half-Heusler PdYSb
functional: evGW0@r2SCAN
theoretical band-gap energy: 0.64 eV

AlZn2LaGe (space group Imm2)
functional: DFT-r2SCAN
electron-phonon resistivity at 300 K: 45.0 μΩ·cm

PtCuCaSi2 (space group I-4m2), ε_biax = +2.4% in the (001) plane
functional: r2SCAN+SOC
mean atomic volume: 17.2 Å³/atom

AlGa2ScN4 (space group Pmm2)
functional: r2SCAN+D3(BJ)
mean atomic volume: 11.7 Å³/atom

Cd2ZnMg2O5 (space group Imm2)
functional: DFT-HSE06
isotropic aggregate VP: 5.699 km s⁻¹
transverse wave speed cT in a polycrystalline solid: 2.658 km s⁻¹
Debye temperature ΘD from the average sound velocity: 374.6 K

K6OTe2 (space group P-3m1)
functional: DFT-r2SCAN
mean κ_lat (T = 300 K): 0.817 W/mK
phonon thermal conductivity κph in the plane normal to c at room temperature: 0.802 W/mK
c-axis lattice thermal conductivity at room temperature: 0.848 W/mK
lattice thermal conductivity (κxx + κyy + κzz)/3 at room temperature with one isotope per element: 0.819 W/mK

MgZnSSe (space group P-4m2), +3% biaxial strain in the (001) plane
functional: r2SCAN+D4
static dielectric constant ε0: 8.0

SnPb5S4Se2 (space group P-3m1), ε_biax = -1.2% in the (11-20) plane
functional: DFT-r2SCAN
lattice parameter a: 4.226 Å
cell parameter along the c axis: 20.60 Å
theoretical density: 7.434 g/cc
mean distance to the closest neighbouring atom: 2.959 Å
shortest bond length from Se to its first coordination sphere: 3.033 Å
longest Se–X distance (X = first-shell neighbor): 3.061 Å

AgNbMoAl (space group P4mm)
functional: DFT-PBEsol
theoretical band-gap energy: 0.00 eV

GeSi5 (space group P3m1)
functional: revTPSS
mean atomic volume: 20.6 Å³/atom

SnHgAg2Se2S2 (space group C2)
functional: DFT-r2SCAN
ω_max(Γ) of the simulation cell: 324.5 cm⁻¹
ΔH_mix relative to Ag2HgSnS4 (I-42m) and Ag2HgSnSe4 (I-42m): 0.062 meV per atom

PdAg5 (space group R32)
functional: HSE03
mean atomic volume: 17.2 Å³/atom

SbRhF6 (space group R-3)
functional: DFT-PBEsol
remark: without LO-TO splitting
maximum zone-center phonon frequency (no LO-TO splitting): 515 cm⁻¹

TiHfCa2Sb4 (space group P2/m)
functional: DFT-HSE06
ΔHf: -0.81 eV/atom

Mg2STe (space group P3m1), pressure: 1 GPa
functional: PET-OMAD-S (machine-learned potential)
mean atomic volume: 26.9 Å³/atom

Zr2Ta3TiN6 (space group R32)
functional: PET-OMat-S (machine-learned potential)
Voigt–Reuss–Hill shear modulus: 150.6 GPa
VRH-averaged elastic modulus E: 385.2 GPa
c11: 524.5 GPa
c12: 185.9 GPa
c13: 163.8 GPa
c33: 536.9 GPa

V2RbCsN4 (space group F-43m), -2% [110] uniaxial strain
functional: PET-OMAD-S (machine-learned potential)
mean atomic volume: 17.4 Å³/atom

Zr2PdPt3Al2 (space group P3m1)
functional: DFT-r2SCAN
ΔHf: -1.16 eV/atom

NbHfSe3Te (space group P3m1)
functional: optB88-vdW
minimum optical phonon frequency ω_min at the Γ point (imaginary modes negative): 20.80 cm⁻¹

HgGeS (space group P3m1), +2.4% (0001) biaxial strain, out-of-plane dimension fixed
functional: r2SCAN+rVV10
total energy per atom referenced to zero strain: 6.980 meV per atom
average in-plane stress (σxx + σyy)/2 (tensile > 0): 1.741 GPa

Al4Ag (space group R-3m), +1% [11-20] uniaxial strain
functional: DFT-r2SCAN
total energy per atom referenced to zero strain: 0.631 meV per atom
uniaxial stress σ (positive in tension): 1.331 GPa

Al4GaN2P3 (space group I-4m2), ε_biax = -0.8% in the (001) plane
functional: DFT-r2SCAN
lattice parameter a: 3.551 Å
cell parameter along the c axis: 24.83 Å
theoretical density: 3.168 g/cc
mean distance to the closest neighbouring atom: 2.116 Å
shortest bond length from Ga to its first coordination sphere: 2.286 Å
longest Ga–X distance (X = first-shell neighbor): 2.286 Å

Ga3AlBa2O8 (space group P1)
functional: DFT-PBEsol
theoretical density: 4.910 g/cc
mean distance to the closest neighbouring atom: 1.930 Å
lattice parameter a: 5.284 Å
b-axis lattice constant: 5.312 Å
cell parameter along the c axis: 8.855 Å
Al–neighbour distance averaged over the 4 closest atoms: 1.768 Å

Al6Si5 (space group R-3c)
functional: DFT-r2SCAN
lattice parameter a: 11.30 Å
cell parameter along the c axis: 11.49 Å
theoretical density: 2.371 g/cc
mean distance to the closest neighbouring atom: 2.465 Å